First-principles data

At the r²SCAN+D3(BJ)-ATM level, MgHg$_3$SeTe$_3$ [R3m] (+0.8% isotropic strain within the (0001) plane) shows an E(ε) − E(0) of 0.980 meV atom⁻¹ and a mean in-plane stress σ$_∥$ (positive = tensile) of 0.590 GPa.